Calculated properties

formula  system  method  remark  minimum bond distance r_min(Si–N) [Å]  maximum Si–N bond length [Å]  distance from adsorbate Si to the bonded surface Co atom [Å]  height relative to the topmost heavy atom of the surface before adsorption [Å]
clean Si-Co-Si trilayer-terminated CoSi₂(111)  Si atom (in C6H18N3Si; bonded to 3 N, and to Co of the surface) of reacted SiH(NMe2)3 (split into C6H18N3Si (on Co and Si) and H (on Co)), adsorbed at an areal density of 0.91/nm²  r2SCAN+rVV10  other products may be lower  1.73  1.92  2.20  1.8